Computed values

Within MACE-MPA-0 (machine-learned potential), RuNbN2 [P3m1] is found to have a formation energy of -0.3 eV per atom.

Within DFT (LDA), Fe3Ni3Se8 [C2/m, no. 12] is found to have a formation energy of -0.3 eV per atom.

LuNbO4 [P-4m2] was studied in DFT-PBEsol, where its formation energy equals -3.2 eV per atom.

TiNbW2S4Se4 [P-6m2, no. 187] was studied in DFT (LDA), where its formation energy equals -1.0 eV per atom.